With PBE0-D3(BJ)//ωB97X-D3(BJ), we obtain for the reactant complex of the gas-phase oxidative addition Rh(EtCp) + HCl → RhH(EtCp)Cl (2S+1 = 3) (remark: not checked against measurements) an enthalpy change from the free reactants at 298 K of -53.5 kJ mol⁻¹.